Simulation summary

MS-B86bl gives TiTa2Mo (space group Immm) a density of states within about 0.2 eV of the Fermi energy of 1.100 states/eV per atom and a mean Fermi velocity ⟨v$_F$⟩ of 4.005 10⁵ m/s.
r²SCAN gives CrPt6Ga (space group P4/mmm) a density of states within about 0.4 eV of the Fermi energy of 0.887 states/eV per atom, a degree of spin polarisation around E$_F$ of 39.26 % and a largest local spin magnetic moment μ$_{spin}$ of 3.227 μB.
PET-OMat-S (machine-learned potential) predicts that the (110) surface of NaAlSe2 (space group I-42d) (4.7 Å film) has a surface energy γ of 0.2 J/m^2.
r2SCAN+rVV10 predicts that the (110) face of AgIr$_2$Mg$_3$ (space group P4/mmm) (4.5 Å film) (remark: doubtful) has a density of states within about 0.2 eV of the Fermi energy of 0.772 states/eV per atom.
r2SCAN+rVV10 predicts that a substitutional Cu impurity at the Au site (Cu$_\text{Au}$) in AuPdLa$_2$Mg$_4$ (space group Amm2) (1 in 4) has a substitutional energy of 1.5 eV.
PBEsol gives the (110) face of CrMo$_2$W (space group P4mm) (8.7 Å film) a work function of 4.8 eV.
SevenNet-l3i5 (machine-learned potential) gives Co$_2$FeMn (space group I-4m2) an arithmetic mean of the Voigt and Reuss shear moduli of 100.1 GPa, an E$_{Hill}$ of 253.3 GPa, an elastic stiffness c11 of 268.9 GPa, an elastic stiffness c12 of 171.0 GPa, an elastic stiffness c13 of 150.9 GPa and an elastic stiffness c33 of 186.4 GPa.
vdW-DF predicts that Pt substituting for Ir in MgMoIr2 (space group P4/mmm) (1 in 16) has a density of states within about 0.4 eV of the Fermi energy of 0.561 states/eV per atom.